Within SCAN, L10 FeNi (remark: doubtful: it includes the strain energy of another functional's geometry) is found to have an energy of mixing from Ni and Fe in the Fm-3m structure of -252.3 meV/atom.
L12 Fe3Ni was studied in EAM (force field) (remark: doubtful: the cell and its end members may not have kept one structure), where its energy of mixing from Ni and Fe in the Fm-3m structure equals -3.229 meV/atom.
awaruite (FeNi3) was studied in SCAN (remark: doubtful: it includes the strain energy of another functional's geometry), where its energy of mixing from Ni and Fe in the Fm-3m structure equals -209.4 meV/atom.